{"formula": "TlSe", "sg": "P63/mmc", "case": "started as NiAs type", "xc": "r²SCAN", "density [g/cc]": 8.549, "mean nearest-neighbor separation [Å]": 3.024, "lattice parameter along the a axis [Å]": 4.148, "c lattice constant [Å]": 7.387, "minimum Tl–neighbor distance d_min [Å]": 3.024, "expt.": "TlSe (tetragonal, I4/mcm): density 8.15 g/cm³"}
{"formula": "HgRuPBi", "sg": "R3m", "xc": "GGA-PBE", "computed E_g [eV]": 0.0}
{"formula": "LuScTa2O8", "sg": "P2", "xc": "r²SCAN", "density [g/cc]": 8.103, "mean nearest-neighbor separation [Å]": 1.966, "lattice parameter along the a axis [Å]": 4.919, "b-axis length [Å]": 5.714, "c lattice constant [Å]": 5.180, "β angle of the conventional unit cell [°]": 92.49}
{"formula": "Zr2NTe", "sg": "P4/mmm", "xc": "GGA-PBEsol", "electronic density of states near the Fermi level (within about 0.2 eV) [states/eV per atom]": 0.761, "mean magnitude of the group velocity on the Fermi surface [10⁵ m/s]": 5.770}
{"formula": "MnNiB2P2", "sg": "Pm", "case": "+2.4% biaxial strain in the (010) plane", "xc": "MACE-MPA-0 (machine-learned potential)", "average volume per atom [Å³ per atom]": 11}
{"formula": "Pb2ZrTiO6", "sg": "Amm2", "case": "+1.5% biaxial strain in the (001) plane", "xc": "GGA-PBEsol", "lattice parameter along the a axis [Å]": 8.053, "b-axis length [Å]": 5.857, "c lattice constant [Å]": 5.862, "density [g/cc]": 7.801, "mean nearest-neighbor separation [Å]": 2.018, "shortest Pb nearest-neighbour distance [Å]": 2.368}
{"formula": "KLiBi2O6", "sg": "R3", "xc": "MACE-MPA-0 (machine-learned potential)", "average volume per atom [Å³ per atom]": 14}
{"formula": "Be2MgZn2O5", "sg": "Cm", "case": "+3% biaxial strain in the (001) plane, other dimensions held", "xc": "GGA-PBEsol", "strain energy E_s [meV per atom]": 17.24, "direction-averaged in-plane stress σ_ip (positive for tension) [GPa]": 9.382}